Calculated properties

Ba2IrNiO6 (Fm-3m) by HSE12 => calculated widest gap near the Fermi level 2.025 eV, calculated gap between filled and empty levels 2.025 eV, largest spin moment on one atom 1.780 μB
CdAt$_{3}$ (C2, #5), neutral vacancy on the At sublattice (site 3 of 4), 32-atom cell, Cd-rich by DFT (LDA) (remark: doubtful: it includes the strain energy of another functional's geometry) => formation energy 1.7 eV
actinium oxybromide (P4/nmm, #129), neutral vacancy on the Br sublattice, 24-atom cell by DFT-HSE06 => calculated widest gap near the Fermi level 3.731 eV, calculated gap between filled and empty levels 0.863 eV, net spin moment of the cell 1 μB, largest spin moment on one atom 0.028 μB
NiCu$_{4}$Ag$_{2}$Zn intermetallic (P4/mmm, #123) by mBEEF (remark: doubtful: it includes the strain energy of another functional's geometry) => formation energy 0.1 eV/atom
Mg2Cu3P (P63/mmc), (10-10) surface, 12.9 Å film by HISS => density of states within about 0.2 eV of the Fermi level 0.137 states/eV per atom
barium copper silicide Ba$_{3}$Cu$_{2}$Si$_{4}$ (C2/m, #12), (110) slab, 7.7 Å film by r²SCAN+SOC => work function 2.9 eV
strontium palladium bismuth antimonide Sr$_{2}$Pd$_{4}$BiSb (C2/c, #15) by BEEF-vdW (remark: doubtful: it includes the strain energy of another functional's geometry) => energy of mixing from SrPd2Bi and SrPd2Sb in the Pmmn structure -1.309 meV/atom
scandium hafnium telluride ScHfTe$_{4}$ (P2/m, #10), atomically thin sheet, 1 layer by DFT-r2SCAN (remark: doubtful: it includes the strain energy of another functional's geometry) => formation energy -1.0 eV/atom
hafnium zirconium vanadium sulfide HfZrVS$_{6}$ (R3, #146), atomically thin sheet, 1 layer by rMS-RPBEl => work function 6.0 eV
MgZr$_{2}$In intermetallic (P4/mmm, #123) by DFT (LDA) => density of states within about 0.4 eV of the Fermi level 0.836 states/eV per atom
ZrNbSn2S8 (Pm), Al substituting for Sn (site 2 of 2), 1 in 8 by mBEEF (remark: doubtful: it includes the strain energy of another functional's geometry) => substitution energy -1.7 eV
ruthenium zinc gallium germanide Ru$_{4}$Zn$_{2}$GaGe (P4/mmm, #123), Si substitutional on Ge, 1 in 4 by DFT-HSE06 => density of states within about 0.4 eV of the Fermi level 0.829 states/eV per atom